Computed values

| Compound | Space group | Functional | V/N [Å3/atom] |
|---|---|---|---|
| ZrNb₂N₃ | P-3m1, trigonal | r2SCAN | 11.1 |